DFT results

formula & symmetry & theory & mean distance from Nb to its 3 nearest neighbours [Å] & mean distance from Ta to its 3 nearest neighbours [Å] \\
\hline
Ta5NbC3 & Cm & r2SCAN & 2.195 & 2.182 \\